Relaxed structures from a DFT study of the aqueous cleavage of the Si-Ge bond of SiH2(OH)-GeH3 (a cluster model of SiGe) by OH⁻ with N(CH3)4⁺; 3 further explicit waters, its parts already together

They can include metastable forms and fragments. Learned potentials proposed many of the starting structures.

The reactants' complex (4 C, 1 Ge, 25 H, 1 N, 5 O and 1 Si atoms, singlet), relaxed in B3LYP-D4 in a continuum of water:
37
pbc="F F F"
O -0.251 -1.827 1.399
Si -0.098 -2.627 0.007
Ge -1.979 -2.247 -1.445
O 1.502 -0.146 2.405
C 2.238 1.159 -0.989
N 0.901 1.616 -1.489
C -0.113 1.477 -0.394
C 0.987 3.051 -1.911
C 0.495 0.776 -2.663
O -2.358 -0.29 1.796
O -0.639 -3.104 3.698
O -0.666 1.462 3.21
H 1.926 -0.61 3.142
H 0.005 -4.109 0.193
H 1.129 -2.231 -0.754
H -2.381 -0.754 -1.517
H -1.713 -2.702 -2.902
H -3.243 -3.01 -0.976
H 0.875 -0.821 1.999
H 2.156 0.108 -0.689
H 2.969 1.272 -1.798
H 2.518 1.779 -0.129
H -1.089 1.792 -0.779
H -0.149 0.429 -0.079
H 0.193 2.111 0.445
H 0.001 3.367 -2.272
H 1.732 3.135 -2.711
H 1.288 3.651 -1.044
H -0.491 1.112 -3.007
H 1.242 0.903 -3.455
H 0.451 -0.271 -2.344
H -2.629 0.037 0.925
H -1.574 -0.892 1.609
H -1.541 -2.876 3.964
H -0.507 -2.637 2.823
H 0.162 0.973 3.001
H -1.35 0.942 2.732

The products' complex (4 C, 1 Ge, 25 H, 1 N, 5 O and 1 Si atoms, singlet), relaxed in B3LYP-D4 in a continuum of water:
37
pbc="F F F"
O 2.865 0.314 0.272
Si 2.794 1.759 0.95
Ge -2.299 -2.689 1.843
O 1.382 2.067 1.783
C -2.391 0.117 -2.081
N -1.151 0.513 -1.339
C -1.522 1.017 0.023
C -0.438 1.595 -2.092
C -0.247 -0.674 -1.202
O 3.011 0.046 -2.336
O 1.869 -1.718 1.557
O 0.469 -0.102 3.232
H -3.14 -2.463 0.574
H 3.923 1.966 1.915
H 2.85 2.875 -0.043
H -2.911 -3.832 2.673
H -0.859 -3.052 1.445
H -2.291 -1.397 2.681
H -0.477 -0.271 3.103
H -2.102 -0.248 -3.074
H -2.895 -0.675 -1.514
H -3.04 0.996 -2.17
H -2.042 0.216 0.56
H -0.604 1.297 0.551
H -2.179 1.887 -0.095
H 0.463 1.873 -1.533
H -1.11 2.456 -2.187
H -0.167 1.21 -3.082
H 0.014 -1.03 -2.206
H 0.654 -0.363 -0.661
H -0.778 -1.454 -0.646
H 2.967 0.162 -1.335
H 1.025 1.334 2.341
H 1.231 -2.154 0.973
H 2.256 -0.949 1.016
H 3.949 0.143 -2.555
H 0.925 -0.774 2.659

An intermediate (4 C, 1 Ge, 25 H, 1 N, 5 O and 1 Si atoms, singlet), relaxed in B3LYP-D4 in a continuum of water:
37
pbc="F F F"
O 0.741 1.271 1.382
Si 0.43 2.488 0.254
Ge -2.087 2.479 1.081
O 2.08 2.561 -0.409
C -1.823 -0.763 -1.64
N -0.932 -1.761 -0.964
C 0.489 -1.519 -1.376
C -1.341 -3.147 -1.361
C -1.049 -1.608 0.523
O -0.53 0.339 3.603
O 3.352 0.433 -1.414
O 2.959 -0.382 1.179
H 3.237 -0.18 0.252
H -0.102 2.146 -1.094
H 0.445 3.905 0.725
H -2.404 2.87 2.584
H -2.979 3.569 0.351
H -3.054 1.235 0.944
H 2.734 2.936 0.202
H -2.857 -0.951 -1.328
H -1.51 0.242 -1.338
H -1.722 -0.886 -2.725
H 0.564 -1.642 -2.462
H 1.13 -2.245 -0.862
H 0.764 -0.5 -1.087
H -2.379 -3.307 -1.046
H -0.676 -3.862 -0.862
H -1.253 -3.238 -2.45
H -0.727 -0.598 0.793
H -0.403 -2.354 1
H -2.095 -1.769 0.809
H -1.319 0.887 3.724
H -0.105 0.701 2.785
H 2.882 1.265 -1.123
H 4.239 0.718 -1.676
H 1.595 0.782 1.297
H 3.709 -0.115 1.73

An intermediate (4 C, 1 Ge, 25 H, 1 N, 5 O and 1 Si atoms, singlet), relaxed in B3LYP-D4 in a continuum of water:
37
pbc="F F F"
O 2.684 -0.664 0.046
Si 3.158 0.671 0.896
Ge 1.945 -0.159 -3.142
O 1.948 1.742 1.178
C -2.355 0.015 -2.083
N -1.815 0.388 -0.736
C -2.947 0.562 0.229
C -1.048 1.672 -0.844
C -0.903 -0.696 -0.245
O 0.032 1.124 2.94
O 1.314 -2.712 1.227
O -0.185 -1.575 3.202
H 2.464 -0.543 -0.936
H 3.695 0.135 2.168
H 4.179 1.421 0.133
H 1.453 1.305 -3.561
H 2.926 -0.336 -4.395
H 0.711 -0.911 -3.827
H -1.097 -1.854 3.034
H -1.512 -0.109 -2.773
H -2.911 -0.925 -1.987
H -3.018 0.818 -2.427
H -3.499 -0.383 0.293
H -2.532 0.828 1.208
H -3.6 1.362 -0.14
H -0.67 1.935 0.15
H -1.724 2.45 -1.216
H -0.215 1.522 -1.54
H -0.084 -0.813 -0.963
H -0.51 -0.403 0.733
H -1.479 -1.625 -0.163
H 0.255 1.455 3.823
H 1.236 1.504 1.835
H 1.832 -1.998 0.781
H 1.978 -3.332 1.565
H -0.056 0.14 3.047
H 0.351 -2.01 2.489
